First-principles data

α-PbO₂-type TiO₂ with 1 Sc and 1 V both substituting for Ti per 16 formula units, most stable of the configurations tested, unstressed, P1 space group
functional: r2SCAN+rVV10
remark: not checked against measurements; the α-PbO2-type cell's phonons weren't tested
⟨Sc–X⟩ bond length: 2.074 Å
effective coordination number of Sc: 5.9
⟨Ti–X⟩ bond length: 1.938 Å
effective coordination number of Ti: 5.5
⟨V–X⟩ bond length: 1.801 Å
effective coordination number of V: 4.5